1. Pd5CoAs in P4/mmm, tetragonal, neutral arsenic self-interstitial, 28-atom supercell, referenced to the pure elements: SevenNet-0 (machine-learned potential) formation enthalpy -0.3 eV
2. PtIr5Mo2 in Amm2, orthorhombic, neutral molybdenum vacancy defect (site 1 of 2), 32-atom supercell, referenced to the pure elements: SCAN+rVV10 (remark: doubtful: it includes the strain energy of another functional's geometry) formation enthalpy 2.6 eV
3. NiAgS4 in P2/c, neutral Ni-on-Ag antisite, 24-atom cell, from the pure elements: AM05 (remark: doubtful: it includes the strain energy of another functional's geometry) formation enthalpy 0.0 eV
4. CuS2 in R-3m, neutral Cu vacancy, 24-atom cell, Cu-rich: PET-OMAD-S (machine-learned potential) formation enthalpy 0.8 eV
5. Ir2Sc2O7 in Fd-3m, cubic, neutral oxygen self-interstitial, 44-atom supercell, referenced to the pure elements: HSE06 hybrid DFT (remark: doubtful: it includes the strain energy of another functional's geometry) formation enthalpy 1.0 eV
6. Ge2Si5C5 in P3m1, trigonal, neutral germanium vacancy defect (3-fold site), 48-atom supercell, referenced to the pure elements: HSE06 hybrid DFT (remark: doubtful: it includes the strain energy of another functional's geometry) formation enthalpy 6.3 eV
7. RhK4O5 in I4, tetragonal, neutral interstitial copper atom, 30-atom supercell, referenced to the pure elements: r2SCAN meta-GGA formation enthalpy 0.7 eV
8. In6GaAs5Sb2 in Cm, neutral As vacancy (site 2 of 5), 42-atom cell, from the pure elements: PET-OMat-S (machine-learned potential) formation enthalpy 2.1 eV
9. ZnCd5Se4Te2 in Cm, monoclinic, neutral cadmium vacancy defect (site 4 of 5), 36-atom supercell, referenced to the pure elements: PET-OMat-S (machine-learned potential) formation enthalpy 2.6 eV
10. Al2CoRu in Pmm2, orthorhombic, neutral interstitial carbon atom, 24-atom supercell, referenced to the pure elements: HSE06 hybrid DFT (remark: doubtful: it includes the strain energy of another functional's geometry) formation enthalpy 1.8 eV
11. Ga6PAs5 in P-4m2, tetragonal, neutral gallium vacancy defect (site 1 of 3), 24-atom supercell, referenced to the pure elements: r²SCAN-L (remark: doubtful: it includes the strain energy of another functional's geometry) formation enthalpy 3.4 eV
12. ZnCd7Se5Te3 in Pm, monoclinic, neutral zinc-on-tellurium antisite (site 3 of 3), 32-atom supercell, referenced to the pure elements: PET-MAD-S 1.6 (machine-learned potential) formation enthalpy 3.2 eV
13. RuPtNi2Al4 in P4mm, neutral Ru vacancy, 32-atom cell, from the pure elements: HSE06 hybrid DFT (remark: doubtful: it includes the strain energy of another functional's geometry) formation enthalpy 2.5 eV
14. Sn3RhLa in I4mm, tetragonal, neutral lanthanum vacancy defect, 25-atom supercell, referenced to the pure elements: HSE06 hybrid DFT (remark: doubtful: it includes the strain energy of another functional's geometry) formation enthalpy 3.6 eV
15. TiZr3N4 in P-1, triclinic, neutral zirconium vacancy defect (site 2 of 2), 32-atom supercell, referenced to the pure elements: r²SCAN+D3(BJ)-ATM formation enthalpy 2.6 eV
16. K2RbCsOI2 in I4mm, tetragonal, neutral oxygen self-interstitial, 35-atom supercell, referenced to the pure elements: GGA-PBEsol formation enthalpy -1.0 eV